HfPt<sub>6</sub>Ag (P4/mmm, no. 123), Ag<sub>Pt</sub><sup>0</sup> center (next to 2 Ag, 2 Hf and 8 Pt), supercell of 32 atoms / DFT-PBEsol / DOS within ~0.4 eV of E<sub>F</sub>: 0.730 states/eV per atom
Sr<sub>3</sub>HfAl<sub>2</sub>O<sub>9</sub> (P-3m1, no. 164) / DFT-HSE06 / DOS within ~0.4 eV of E<sub>F</sub>: 0.406 states/eV per atom
1T-tantalum disulphide / DFT (LDA) / DOS within ~0.4 eV of E<sub>F</sub>: 0.427 states/eV per atom
HfZrCTe (P6<sub>3</sub>mc, no. 186) / DFT-r2SCAN / DOS within ~0.4 eV of E<sub>F</sub>: 0.251 states/eV per atom
TiAu<sub>9</sub> (C2/m, no. 12), V<sub>Au</sub><sup>0</sup> center (site 1 of 5), supercell of 30 atoms / DFT-r2SCAN / DOS within ~0.4 eV of E<sub>F</sub>: 0.447 states/eV per atom
Sc3Bi2Se (C2/m), S substituting for Se, 1 in 6 / DFT-PBEsol / DOS within ~0.4 eV of E<sub>F</sub>: 0.460 states/eV per atom
MgIr2 (P63/mmc), neutral Ir vacancy (6-fold site), 36-atom cell / DFT-PBEsol / DOS within ~0.4 eV of E<sub>F</sub>: 0.784 states/eV per atom
FeNi<sub>2</sub> (P-62m, no. 189), H<sub>i</sub><sup>0</sup> center, supercell of 27 atoms / DFT-PBEsol / DOS within ~0.4 eV of E<sub>F</sub>: 0.955 states/eV per atom / electron spin polarization in an energy window around E<sub>F</sub>: -38.13 % / net spin magnetisation per cell: 33.98 Bohr magnetons / largest local spin magnetic moment μ<sub>spin</sub>: 2.666 Bohr magnetons
dihafnium silicide (I4/mcm, no. 140), Y<sub>Hf</sub> center, 1 out of 16 / DFT (LDA) / DOS within ~0.4 eV of E<sub>F</sub>: 0.569 states/eV per atom
rocksalt cadmium(II) selenide, Ni<sub>Cd</sub> center, 1 out of 16 / DFT-r2SCAN (remark: doubtful: the average over energy may be far from the value at the Fermi level itself, and can even change the other way) / DOS within ~0.4 eV of E<sub>F</sub>: 0.176 states/eV per atom
Ru3Sn2S2 (R-3m), neutral Sn vacancy (6-fold site), 28-atom cell / DFT-HSE06 / DOS within ~0.4 eV of E<sub>F</sub>: 0.602 states/eV per atom
1T'-tantalum(IV) telluride, Sn<sub>Te</sub> center (site 1 of 3), Sn doping level: 5.56% / HSE06+D3(BJ) / DOS within ~0.4 eV of E<sub>F</sub>: 0.321 states/eV per atom
ScSnO<sub>2</sub> (R-3m, no. 166), As<sub>Sn</sub> center, 1 out of 7 / DFT-PBEsol / DOS within ~0.4 eV of E<sub>F</sub>: 0.135 states/eV per atom
ordered Sn<sub>0.75</sub>Si<sub>0.25</sub>Se<sub>2</sub> (C222, no. 21) / DFT-PBEsol / DOS within ~0.4 eV of E<sub>F</sub>: 0.374 states/eV per atom
dititanium trioxide (Immm, no. 71), Zr<sub>Ti</sub> center, Zr doping level: 12.5% / r2SCAN+SOC / DOS within ~0.4 eV of E<sub>F</sub>: 0.478 states/eV per atom
NiAs-type AlAs (P63/mmc), S substituting for As, 16.7% S / DFT-PBEsol / DOS within ~0.4 eV of E<sub>F</sub>: 0.170 states/eV per atom